DFT results

Zr2Fe3Al (P63/mmc, #194) by r²SCAN+DMFT at 600 K with a fixed double counting, paramagnetic => gap in the paramagnetic DMFT spectral function 0.0 eV, largest unscreened (instantaneous) local moment along one axis within DMFT 2.01 Bohr magnetons, largest dynamically screened local magnetic moment along a single axis in the paramagnetic phase (DMFT) 0.99 Bohr magnetons
SrCaMnO4 (I4mm), (001) surface by DFT-r2SCAN => γ_surf 0.77 J m⁻²
B82-Zr2Al (P63/mmc, #194) by DFT-r2SCAN => density 5.64 g/cm³, energy relative to competing phases 11 meV/atom, crystal binding energy relative to isolated atoms 5.38 eV/atom, total DOS at the Fermi energy 0.84 per eV per atom [experiment: Zr2Al (phase not stated): density 5.654 g/cm³ (X-ray density)]
Sc6Fe2In (Immm, #71) by r²SCAN+DMFT at 600 K with a fixed double counting, paramagnetic => gap in the paramagnetic DMFT spectral function 0.0 eV
ScFe6Sn6 (P6/mmm) by r²SCAN+DMFT at 600 K with a fixed double counting, paramagnetic => gap in the paramagnetic DMFT spectral function 0.0 eV, largest unscreened (instantaneous) local moment along one axis within DMFT 2.22 Bohr magnetons, DMFT persistent local moment 1.59 Bohr magnetons
KBe4P3 (P4/mmm, #123) by LAK => magnetic moment 0.00 μB/atom
TlSr2IrO6 (P-1, #2) by DFT-r2SCAN => density 8.02 g/cm³, energy relative to competing phases 43 meV/atom, crystal binding energy relative to isolated atoms 4.77 eV/atom
ZnBe3Se4 (I-42m, #121) by DFT-r2SCAN => formation energy -0.90 eV/atom
LiMnO4·3H2O (P63mc, #186) by r²SCAN+rVV10 => volume 8.7 Å³ per atom
barite-type CsClO4 by diffusion Monte Carlo on cohesion (with LDA's fixed nodes) => cohesive energy E_coh from diffusion quantum Monte Carlo 2.80 eV/atom
SiSb (P-6m2) by DFT-r2SCAN => magnetic moment 0.00 μB/atom
CoNi3 (R-3m, #166) by DFT-r2SCAN => shear modulus μ 109 GPa, tensile modulus 280 GPa